First-principles data

| compound | method | remark | second-order elastic constant C11 [GPa] |
|---|---|---|---|
| cubic HfO2 | DFT (r2SCAN) | doubtful: two programs disagree under PBEsol | 618.1 |